First-principles data

## ordered TiSi0.75Ge0.25 (space group Pmmm, orthorhombic)
SCAN results
remark: doubtful: it includes the strain energy of another functional's geometry
heat of formation: -0.52 eV/atom

## MnRhP4(110) surface (space group P2/m, monoclinic), 4.8-Å-thick slab
CHGNet 0.3.0 (machine-learned potential) results
surface energy σ: 0.27 J/m2

## chalcopyrite CdGeAs2 (space group I-42d, tetragonal), As_Ge^×, vs. pure elements, 32 atoms/cell
DFT (r2SCAN) results
E_form: 1.11 eV

## SnS2 (space group Fd-3m, cubic), V_Sn^×, 48-atom supercell
DFT (r2SCAN) results
total spin magnetic moment of the cell: 2 Bohr magnetons
maximum site-projected spin moment: 0.483 Bohr magnetons

## h-TiAl2(010) surface, 12.2-Å-thick slab
DFT-PBEsol results
remark: doubtful: it includes the strain energy of another functional's geometry
surface energy σ: 1.75 J/m2

## Nb2O5 (space group Pmmn, orthorhombic)
DFT (r2SCAN) results
heat of formation: -2.88 eV/atom
lab value: Nb2O5 (phase not stated): formation enthalpy = -1940 kJ/mol, or -2.87 eV/atom (298 K)

## Cr3Fe4(100) surface (space group C2/m, monoclinic), 4.1-Å-thick slab
DFT-PBEsol results
remark: doubtful
average nearest-neighbor distance: 2.293 Å
slab thickness between the outermost nuclei: 3.709 Å
minimum interatomic distance: 2.202 Å

## La3In (space group Fm-3m, cubic)
RPBE results
remark: doubtful: the cell is unstable against strain in DFT
elastic modulus C11: 23.86 GPa
elastic modulus C12: 38.74 GPa
elastic modulus C44: 24.63 GPa

## YPtGa3 (space group I-4m2, tetragonal), O_i^×, vs. pure elements, 25 atoms/cell
MACE-MPA-0 (machine-learned potential) results
E_form: -2.75 eV

## NbC (space group F-43m), (110) surface, 3.4 Å film
DFT (LDA) results
WF: 4.38 eV
lab value: NbC (Fm-3m): work function = 3.8 eV

## MnP-type NiGe(100) surface, 5.3-Å-thick slab
r²SCAN+rVV10 results
WF: 4.66 eV

## Ti6BSi2 (space group P-62m, hexagonal), V_Ti^× (14-fold site), 27-atom supercell
LAK results
density of states within about 0.4 eV of the Fermi energy: 0.750 states/eV per atom